Simulation summary

Calculations on CsRbSc6Hf4N12 [P2/m] with PBEsol yield a G-modulus of 106 GPa and a Young's modulus of elasticity of 262 GPa.
Calculations on Tl₃Ga₃SiSe₈ [P4̄2c] with r2SCAN+rVV10 yield a G-modulus of 15 GPa and a Young's modulus of elasticity of 39 GPa.
Calculations on Ca12Al14O33 [I-4] with r2SCAN yield a G-modulus of 54 GPa and a Young's modulus of elasticity of 138 GPa.
With r2SCAN, we obtain for Zn₂P [P3̄m1] a G-modulus of 29 GPa and a Young's modulus of elasticity of 76 GPa.
Calculations on Ba₆Os₂ON₆ [R3̄] with r2SCAN yield a G-modulus of 27 GPa and a Young's modulus of elasticity of 70 GPa.
With r2SCAN+U+rVV10, we obtain for Mo₂Tc₂O₁₃ [Cmc2₁] a G-modulus of 21 GPa and a Young's modulus of elasticity of 50 GPa.
With r2SCAN, we obtain for B20 CoGe [P213] a G-modulus of 84 GPa and a Young's modulus of elasticity of 213 GPa.
Calculations on Y5Ir2O12 [C2/m] with r2SCAN yield a G-modulus of 70 GPa and a Young's modulus of elasticity of 183 GPa.
Calculations on Pr10Ge6O27 [P1] with r2SCAN yield a G-modulus of 56 GPa and a Young's modulus of elasticity of 147 GPa.
Calculations on InGaTe2 [R3m] with r2SCAN+rVV10 yield a G-modulus of 15 GPa and a Young's modulus of elasticity of 37 GPa.
Calculations on NaLi₂Ba₃Lu₂YO₉ [C222₁] with r2SCAN+rVV10 yield a G-modulus of 52 GPa and a Young's modulus of elasticity of 133 GPa.
With PBEsol, we obtain for Zr₃Ge₂C₂ [R3̄m] a G-modulus of 83 GPa and a Young's modulus of elasticity of 210 GPa.
With r2SCAN, we obtain for Sc₂Zr₇N₁₀ [P6₃/mmc] a G-modulus of 128 GPa and a Young's modulus of elasticity of 323 GPa.
Calculations on Ir₈O [R3̄m] with r2SCAN yield a G-modulus of 144 GPa and a Young's modulus of elasticity of 370 GPa.
With r2SCAN, we obtain for Ti₄CN₃ [Pm3̄m] a G-modulus of 210 GPa and a Young's modulus of elasticity of 507 GPa.
With r2SCAN, we obtain for Ti₂AuC [P4/nmm] a G-modulus of 82 GPa and a Young's modulus of elasticity of 213 GPa.
With r2SCAN, we obtain for LiTcP [P4/nmm] a G-modulus of 41 GPa and a Young's modulus of elasticity of 107 GPa.
With PBEsol, we obtain for Sc4TaC4 [C2/m] a G-modulus of 111 GPa and a Young's modulus of elasticity of 270 GPa.
Calculations on BaSc35As25S10 [Pmm2] with r2SCAN yield a G-modulus of 61 GPa and a Young's modulus of elasticity of 149 GPa.
Calculations on SrY2Ga2O7 [I4/mmm] with r2SCAN+rVV10 yield a G-modulus of 80 GPa and a Young's modulus of elasticity of 207 GPa.
Calculations on Mg₂Ti₃O₂N₃ [I4/mmm] with r2SCAN yield a G-modulus of 165 GPa and a Young's modulus of elasticity of 399 GPa.
Calculations on orthorhombic germanium monosulfide with r2SCAN yield a G-modulus of 19 GPa and a Young's modulus of elasticity of 44 GPa.
Calculations on BaSrCa₄Ru₈Si₈ [Amm2] with r2SCAN yield a G-modulus of 37 GPa and a Young's modulus of elasticity of 86 GPa.
Calculations on Rb₃Zr₂I₇ [C2/c] with r2SCAN+rVV10 yield a G-modulus of 9 GPa and a Young's modulus of elasticity of 23 GPa.